Calculated properties

(010) surface of fluorinated β-Ga2O3, 11.6 F atoms/nm², ligand transfer F* + HCl → Cl* + HF, which hands Cl to a top Ga atom (originally bonded to 3 F and 2 O), 1.37 nm² supercell by r²SCAN+rVV10 (remark: the saddle covers only a later part of the step; the saddle may be that of another motion; the surface is metastable, as it has a lower form) → Bader charge of the reacting F at the TS -0.72 e, Bader charge of the reacting H at the TS 0.75 e, Bader charge of the reacting Cl at the TS -0.57 e
fluorinated α-Al2O3 (0001) surface with an F coverage of 15.3 nm⁻², ligand transfer F* + BCl3 → Cl* + BFCl2, which hands Cl to a top Al atom (originally bonded to 3 O and 3 F), 1.37 nm² supercell by r²SCAN+rVV10 → Bader charge of the reacting F at the TS -0.89 e, Bader charge of the reacting B at the TS 2.16 e, Bader charge of the reacting Cl at the TS -0.69 e
Ru(0001) with 1.0 F/nm² on the terrace, etch step *RuO2 + *F → RuO2F(g) (the Ru is an adatom, and takes F from the terrace), 1.01 nm² supercell by r²SCAN+rVV10 (remark: a structure isn't fully relaxed) → Bader charge of the reacting F at the TS -0.66 e
Mo(110) with 0.9 F/nm² on the terrace, etch step *Mo + *F → MoF(g) (the Mo is an adatom, and takes F from the terrace), 1.12 nm² supercell by r²SCAN+rVV10 → Bader charge of the reacting F at the TS -0.74 e
amorphous SiO2 with 4.1 F per nm², ligand transfer F* + Si(CH3)4 → CH3* + SiF(CH3)3, which hands CH3 to a top Si atom (originally bonded to 3 O and 1 F), 1.45 nm² cell by r²SCAN+rVV10 (remark: one patch of a glass that a learned potential made) → Bader charge of the reacting F at the TS -0.89 e, Bader charge of the reacting C at the TS -0.86 e
Re(0001) with 1.0 F per nm² on its terrace, etch step *ReF3 + *F → ReF4(g) (the Re is an adatom, and takes F from the terrace), 1.05 nm² cell by r²SCAN+rVV10 → Bader charge of the reacting F at the TS -0.68 e
(0001) facet of LaF3, ligand transfer F* + Al(CH3)3 → CH3* + AlF(CH3)2, which hands CH3 to a top La atom (originally bonded to 9 F), 1.33 nm² supercell by r²SCAN+rVV10 → Bader charge of the reacting F at the TS -0.89 e, Bader charge of the reacting Al at the TS 2.42 e, Bader charge of the reacting C at the TS -0.44 e
Nb(110) with 7.3 F per nm² on its terrace, etch step *NbF2 + *F → NbF3(g) (the Nb is an adatom, and takes F from the terrace), 1.23 nm² cell by r²SCAN+rVV10 → Bader charge of the reacting F at the TS -0.79 e
hydroxylated monoclinic HfO2(001) with a bridging OH coverage of 7.6 per nm², etch step *Hf + *OH + HF(g) + H2O(g) → *Hf-F + H2O(g) + H2O(g) (HF turning OH into H2O, with H2O as the proton's relay), 1.06 nm² supercell by r²SCAN+rVV10 → Bader charge of the reacting F at the TS -0.78 e
(01-12) facet of InF3, ligand transfer F* + SiCl2(CH3)2 → Cl* + SiFCl(CH3)2, which hands Cl to a top In atom (originally bonded to 6 F), 1.17 nm² supercell by r²SCAN+rVV10 → Bader charge of the reacting F at the TS -0.86 e, Bader charge of the reacting Si at the TS 2.96 e, Bader charge of the reacting Cl at the TS -0.61 e
α-AlF3(01-12), five-coordinated site, ligand transfer F* + BCl3 → Cl* + BFCl2, which hands Cl to a top Al atom (originally bonded to 5 F), 1.92 nm² supercell by r²SCAN+rVV10 (remark: the saddle may be that of another motion) → Bader charge of the reacting F at the TS -0.88 e, Bader charge of the reacting B at the TS 2.26 e, Bader charge of the reacting Cl at the TS -0.80 e